Ca2SnO4 [Pbam], wavelength: 193, thickness: 2000, diameter: 80, bias: 5, gap: HSE06, bands: semilocal; a photodiode's simulation (drift-diffusion, with HSE06's gap and AMSET on r2SCAN's bands); photodiode bandwidth: 6.35 GHz; quantum efficiency at 193 nm: 100 %; bandwidth-efficiency product: 6.35 GHz; saturation current density: 575.4 A/cm²
monoclinic In2Te3Se2 [No. 8]; HSE06; calculated band gap: 1.89 eV